Calculated properties

[r²SCAN] Ru substituting for Cu at the (211) twin boundary in θ-CuAl2, substituting for Cu 0.7 Å from the boundary plane, one solute atom per 0.74 nm² (remark: not checked against measurements): segregation energy relative to a substitutional site in bulk CuAl2 (negative = favorable segregation) = 0.17 eV